Within HSE06-D3//r2SCAN+rVV10, SnBr4 adsorbed on α-cristobalite SiO2(101) with 4.9 single silanols per nm² (coverage 0.61 per nm², intact) (remark: the same calculation in r2SCAN+rVV10 missed its lab check) is found to have an E_slab+ads − E_slab − E_ads,free of -0.70 eV.